Simulation summary

Zr2VCrGe2 in Immm; SevenNet-0 (machine-learned potential); highest Γ-point phonon frequency of the simulation cell: 304.5 1/cm
Sn2Cd2S3Se in R3m, on the lattice of Pb2Sn2S3Se; PBEsol; average distance from each atom to its closest neighbor: 2.734 Å; average distance from the Cd site to its 6 nearest neighbors: 2.892 Å
TiZr3Se8 in Cm; PBEsol (remark: doubtful: the cell and its end members may not have kept one structure); mixing energy relative to ZrSe2 and TiSe2 in the P21/m structure: 6.940 meV per atom
Mg4KSb3 in R-3m; MACE-MPA-0+D3(BJ) (machine-learned potential); stiffness matrix element C44: 20.93 GPa; ν (Hill average): 0.274; isotropic aggregate VP: 3.806 km/s; polycrystalline transverse sound velocity: 2.124 km/s; Debye temperature from elastic constants: 229.5 K
SrCsP in P4/nmm; SCAN+rVV10; atomic volume: 38.4 Å3/atom
AgScSe2 in C2/m; r2SCAN; average distance from the Se site to its 5 nearest neighbors: 2.782 Å
HgNa2GeSe4 in I-42m; HSE06; mass density: 5.302 g/cm^3; average distance from each atom to its closest neighbor: 2.615 Å; lattice parameter a: 7.646 Å; length of lattice vector c: 6.803 Å; average distance from the Na site to its 14 nearest neighbors: 3.467 Å
Al4NbZr in F-43m; WC; atomic volume: 16.5 Å3/atom
AuTlI2 in C2/m, +0.5% uniaxial strain along [001]; r2SCAN (remark: doubtful: two programs disagree under PBEsol); lattice parameter a: 9.425 Å
ScPtCo4 in F-43m; SevenNet-l3i5 (machine-learned potential) (remark: without LO-TO splitting); highest-frequency Γ mode without LO–TO splitting: 348 1/cm
Mg3CdSe2STe in Cm; r2SCAN; formation energy from the elements: -1.22 eV/atom
Ba4SrTe5 in R-3m; PET-OMat-S (machine-learned potential); formation energy from the elements: -1.78 eV/atom
AlSc2Y2N5 in R3m, -2% uniaxial strain along [1-100]; evGW0@r2SCAN; theoretical lowest direct bandgap: 1.694 eV
ZnHfN2 in I41/amd; PET-OMAD-S (machine-learned potential); bulk modulus B0: 210 GPa
InCd2Pd9 in P-3m1; LDA; density of states within about 0.4 eV of the Fermi energy: 0.874 states/eV per atom
HgK2Te in Fm-3m; r2SCAN (remark: without LO-TO splitting); highest-frequency Γ mode without LO–TO splitting: 114 1/cm
BeCaBaSb2 in Cmc21; HSE06; theoretical lowest direct bandgap: 0.844 eV
CaKSb in P63/mmc; LDA; formation energy from the elements: -0.89 eV/atom
K3Fr2Cl5 in C2/m; r2SCAN; average electron effective mass: 0.42 mₑ
Mo2Sn3Si in Fmm2; HSE06 (remark: without LO-TO splitting); highest-frequency Γ mode without LO–TO splitting: 259 1/cm
ScTa2Ru3 in P4/mmm; PBEsol; electrical resistivity at 300 K: 49.6 uOhm cm
Au2N2C2SO in Pm, +3% biaxial strain in the (001) plane; rVV10; theoretical lowest direct bandgap: 1.887 eV
InRh4ZrMg2 in P4/mmm; PBEsol; bulk modulus B0: 160 GPa
Zn3CdSe4 in P-4m2; r2SCAN (remark: without LO-TO splitting); highest-frequency Γ mode without LO–TO splitting: 231 1/cm